Crystal	System	Method	Remark	Hf 4f7/2 binding energy shift relative to the substrate peak [eV]
fluorinated monoclinic HfO2(-111), with 18.3 F per nm²	surface Hf atom (bonded to 3 O and 4 F, and to O of the adsorbate; 2.1 Å below the adsorbate-free surface's top heavy atom) beside intact adsorbed hexafluoroacetylacetone (enol), coverage 0.76 per nm²	PBEsol ΔSCF on r²SCAN+rVV10 geometries	its lab check passed, but had no case like this; the surface is metastable, as it has a lower form; a bond of the surface opens; less sure for a transition metal in a compound	1.04